| Crystal | Space group | System | Theory | Remark | Result |
|---|---|---|---|---|---|
| TaNb | Cmmm | (100) surface | r2SCAN | on (100), C next to Ta, H to Nb and Ta | ΔE‡_diss from CH$_{4}$(g) (r²SCAN) 0.624 eV; kinetic barrier to dissociation of surface-bound CH$_{4}$ with the r2SCAN meta-GGA 0.74 eV; CH$_{4}$ dissociation TS energy (r2SCAN) 0.62 eV |
| Y7Pd2Te2 | Imm2 | (011) surface | r2SCAN | on the first side of (011), C next to Y, H to Pd and Y | ΔE‡_diss from CH$_{4}$(g) (r²SCAN) 0.549 eV; DFT-r2SCAN energy of side-by-side CH$_{4}$ dissociation products -0.83 eV; CH$_{4}$ dissociation TS energy (r2SCAN) 0.55 eV |
| CrB-type BTa | - | (010) surface plane | r2SCAN | on (010), next to Ta | ΔE‡_diss from CH$_{4}$(g) (r²SCAN) 0.097 eV; kinetic barrier to dissociation of surface-bound CH$_{4}$ with the r2SCAN meta-GGA 0.20 eV; CH$_{4}$ dissociation TS energy (r2SCAN) 0.10 eV; DFT-r2SCAN energy of side-by-side CH$_{4}$ dissociation products -1.56 eV |
| delta1-MoN | - | (10$\bar{1}$1) surface plane | r2SCAN | on the Mo side of (10−11), next to Mo | ΔE‡_diss from CH$_{4}$(g) (r²SCAN) 0.17 eV; kinetic barrier to dissociation of surface-bound CH$_{4}$ with the r2SCAN meta-GGA 0.40 eV; CH$_{4}$ dissociation TS energy (r2SCAN) 0.17 eV; DFT-r2SCAN energy of side-by-side CH$_{4}$ dissociation products -1.07 eV |
| La$_{3}$Si$_{3}$Zn | #63 | (001) surface plane | r2SCAN | on (001), C next to La, H to La and Si | ΔE‡_diss from CH$_{4}$(g) (r²SCAN) 0.846 eV; kinetic barrier to dissociation of surface-bound CH$_{4}$ with the r2SCAN meta-GGA 1.03 eV; CH$_{4}$ dissociation TS energy (r2SCAN) 0.85 eV; DFT-r2SCAN energy of side-by-side CH$_{4}$ dissociation products 0.46 eV |
| B$_{2}$Ni$_{5}$Pr | #123 | (110) surface plane | r2SCAN | on the Ni side of (110), next to Ni | ΔE‡_diss from CH$_{4}$(g) (r²SCAN) 0.07 eV; kinetic barrier to dissociation of surface-bound CH$_{4}$ with the r2SCAN meta-GGA 0.37 eV; CH$_{4}$ dissociation TS energy (r2SCAN) 0.07 eV |
| YHgIn | P-62m | (11-21) surface | r2SCAN | on the HgIn side of (11−21), C next to Y, H to In and Y | ΔE‡_diss from CH$_{4}$(g) (r²SCAN) 0.95 eV; kinetic barrier to dissociation of surface-bound CH$_{4}$ with the r2SCAN meta-GGA 1.23 eV; CH$_{4}$ dissociation TS energy (r2SCAN) 0.95 eV; DFT-r2SCAN energy of side-by-side CH$_{4}$ dissociation products 0.26 eV |
| MoTi$_{5}$ | #2 | (001) surface plane | r2SCAN | on (001), next to Ti | ΔE‡_diss from CH$_{4}$(g) (r²SCAN) 0.144 eV; DFT-r2SCAN energy of side-by-side CH$_{4}$ dissociation products -1.45 eV; CH$_{4}$ dissociation TS energy (r2SCAN) 0.14 eV |